{"formula": "interstitial H near the interface of SiO2 on the polar faces of Al0.25Ga0.75N", "case": "1.5 Å into the amorphous SiO2 from interface 1, the metal face, (0001), of Al0.25Ga0.75N against SiO2, bonded to 1 N at charge +1, bonded to 1 Al at charge -1", "xc": "HSE06", "remark": "one site in one model; a metastable level; the H stays a proton, with its electrons on the stack's own atoms; this method missed its lab check", "thermodynamic charge-state transition energy (0/-1) from the valence band top of Al0.25Ga0.75N [eV]": 1.54, "Ec − E(0/-1), Al0.25Ga0.75N [eV]": 2.18, "thermodynamic charge-state transition energy (0/-1) measured from the valence band top of amorphous SiO2 [eV]": 2.54, "trap level (0/-1) below EC of a-SiO2 [eV]": 4.94}
{"formula": "Se-for-N substitution at a threefold N bonded to two Si and one Al, close to the interface between Si3N4 and the polar faces of Al0.25Ga0.75N", "case": "1.1 Å on the a-Si3N4 side of interface 1, Al0.25Ga0.75N(0001) metal face", "xc": "TASK", "remark": "one site in one model; one charge is only metastable; the glass itself may hold the carrier; the carrier is trapped on other atoms nearby; the same calculation in HSE06 missed its lab check", "thermodynamic charge-state transition energy (+1/0) from the valence band top of Al0.25Ga0.75N [eV]": 0.44}